Computed values

[r²SCAN] low-density amorphous InGaZnO4 (5.24 g/cm³), O atom (bonded to 3 In and 1 Zn; 3.05 Å from the defect) at interstitial H (charge -1; as a hydroxyl; nearest metals Ga at 2.4 Å, Zn at 2.5 Å, Ga at 2.6 Å, Zn at 2.6 Å and Zn at 3.0 Å) (remark: not checked against measurements; a learned potential made the glass; metals trap two of the electrons, and in HSE06 such forms are almost never as stable as charge +1; includes a lasting rearrangement of the glass; without the cell's charged background, about 0.2 eV higher per unit of positive charge; with the core hole its sign may differ): initial-state ΔBE(O 1s) vs. the O mean in the defect-free film = -0.33 eV, change in the atom's initial-state O 1s binding energy on introducing the defect = -0.17 eV